Calculated properties

We ran GGA-PBEsol on PdS2F [C2221] and found that its enthalpy of formation is -0.64 eV atom⁻¹.
We ran MACE-MPA-0 (machine-learned potential) on Au3Cs3P2 [R-3m] (uniaxial ε_[11-20] = +2.25%, ε⊥ = 0) and found that its total energy per atom referenced to zero strain is -0.118 meV atom⁻¹ and its axial stress under uniaxial loading (tensile positive) is 0.011 GPa.